First-principles data

## B1 lead monosulfide, bromine substituting for sulfur
HSE results
remark: a further charge may be stable; this method missed its lab check
highest thermodynamically stable charge state: 1 e
q_min (lowest stable charge state): 0.00 e

## ordered Mg₀.₁₂₅Zn₀.₈₇₅Se [F4̄3m, cubic], indium substituting for zinc, an ordered alloy, on the 4b site with 4 Se neighbours at a mean 2.47 Å
HSE results
remark: a further charge may be stable; this method missed its lab check
highest thermodynamically stable charge state: 1 e
q_min (lowest stable charge state): 0.00 e

## BiSbTe₃ [P2/m, monoclinic], vanadium substituting for bismuth, an ordered alloy
HSE results
remark: a further charge may be stable; this method missed its lab check
highest thermodynamically stable charge state: 0.00 e
q_min (lowest stable charge state): -1 e

## wurtzite CdSe [P63mc], interstitial Pt
r2SCAN+rVV10 with HSE06 band edges results
remark: a lower state may be missing; a further charge may be stable; a charge may not be stable
highest thermodynamically stable charge state: 2 e

## 2H-molybdenum(IV) telluride [P6₃/mmc, hexagonal], bismuth substituting for molybdenum
DD-RSH-CAM results
remark: this method missed its lab check
highest thermodynamically stable charge state: 1 e
q_min (lowest stable charge state): -2 e

## ordered Mg₀.₅Zn₀.₅O [Pmc2₁, orthorhombic], cobalt substituting for magnesium, an ordered alloy
DD-RSH-CAM results
remark: a further charge may be stable; this method missed its lab check
highest thermodynamically stable charge state: 3 e
q_min (lowest stable charge state): 0.00 e

## MgZn3Se4 [P-43m], Pt on Mg's site, an ordered alloy
DD-RSH-CAM results
remark: a charge may not be stable
highest thermodynamically stable charge state: 2 e
q_min (lowest stable charge state): -2 e

## ordered inverse spinel dizinc stannate [P4₁22, tetragonal], interstitial fluorine
HSE results
remark: a lower state may be missing; the guest may have taken a host atom's site; this method missed its lab check
highest thermodynamically stable charge state: 2 e